DFT results

## monoclinic ZrO2, Ge-on-Zr substitution next to a C-on-O substitution (GeZr–CO), charge -1, spin 1/2, on the O site with 4 Zr at a mean 2.21 Å, about C1 symmetry, nucleus: Zr with 6 O at 2.05 to 2.30 Å and 1 C at 2.37 Å, 2.37 Å from the atom with the most spin
PBEsol on HSE06 geometries results
remark: this charge is never the stable one
quadrupole coupling eQVzz/h of ⁹¹Zr: -29.4 MHz
net spin on the atom (in its Voronoi cell): 0.060 electrons